Simulation summary

- V_O near the interfaces of a HfO2/SiO2 bilayer on Si(110), within the amorphous HfO2 layer, at a distance of 4.8 Å from its first boundary with SiO2 (interface 2), site with 3 nearest-neighbor Hf: DFT-HSE06 (remark: one site in one model; one charge is only metastable; this method missed its lab check) transition level above valence band of Si (+1/0) 1.25 eV, transition level below conduction band of Si (+1/0) -0.12 eV, transition level above valence band of amorphous SiO2 (+1/0) 4.96 eV, transition level below conduction band of amorphous SiO2 (+1/0) 2.51 eV, transition level above valence band of amorphous HfO2 (+1/0) 3.95 eV, transition level below conduction band of amorphous HfO2 (+1/0) 1.60 eV
- N-vacancy defect near the interface between Si4O5N2 and Si(001), Δz = 0.6 Å into Si from interface 1, site with coordination 3 (all Si): TASK (remark: one site in one model; the carrier is trapped on other atoms nearby; the same calculation in HSE06 missed its lab check) transition level above valence band of Si (0/-1) 0.20 eV
- V_O near the interfaces of a Hf0.5Zr0.5O2/SiO2 bilayer on Si(001), 0.9 Å into the amorphous Hf0.5Zr0.5O2 from interface 3, the second interface of SiO2 with Hf0.5Zr0.5O2, at a site bonded to 1 Si + 2 Zr: HISS (remark: one site in one model; one charge is only metastable; the glass itself may hold the carrier; includes a wider rearrangement of the stack; not converged with the cell's size; a lower structure may be missing; the same calculation in HSE06 missed its lab check) transition level above valence band of Si (+2/+1) 1.80 eV
- interstitial H near the interface of SiO2 on Si(110), 1.5 Å into the Si from interface 1, bonded to 2 Si at charge +1, bonded to 1 Si at charge -1: TASK (remark: one site in one model; its depth differs with its charge; the same calculation in HSE06 missed its lab check) transition level above valence band of Si (+1/-1) 0.86 eV
- interstitial H near the Si2N2O/Si(001) interface, d = 4.5 Å from interface 2 into a-Si2N2O, bonding: 1 N (q = +1), 2 Si (q = -1): DFT-r2SCAN (remark: one site in one model; one charge is only metastable; the same calculation in HSE06 missed its lab check) transition level above valence band of Si (0/-1) -0.35 eV
- N-vacancy defect near the interface between Si3N4 and Si(111), at a depth of 3.6 Å in amorphous Si3N4 from interface 2, 3-fold coordinated by Si: HISS (remark: one site in one model; the glass itself may hold the carrier; includes a wider rearrangement of the stack; its rebonding leaves an atom further out short of a bond; not converged with the cell's size; the same calculation in HSE06 missed its lab check) transition level above valence band of Si (+3/+1) 0.04 eV
- a Si vacancy near the interface of HfO2 on Si(001), 8.5 Å into the Si from interface 1, the upper (001) face of Si against HfO2, at a site bonded to 4 Si: HISS (remark: one site in one model; the same calculation in HSE06 missed its lab check) transition level above valence band of Si (+1/0) 0.63 eV